Task: estimate the DFT-r2SCAN result for the Sc₂InN₃ (010) surface (space group No. 15) (d_slab = 14.4 Å).
Answer: electron affinity 3.58 eV

Q: What does r2SCAN+rVV10 give for an ultrathin sheet of 2H-vanadium disulfide (space group No. 194) (1-layer-thick film)?
A: The electron affinity is 5.80 eV.

Q: What does DFT-HSE06 give for the Cd₅S₂Se₃ (100) surface (space group No. 44) (d_slab = 6.3 Å)?
A: The electron affinity is 3.80 eV.

Task: estimate the HISS+SOC result for the Pb₃Sn₂S₂Te₃ (010) surface (space group No. 8) (d_slab = 4.4 Å).
Answer: electron affinity 3.54 eV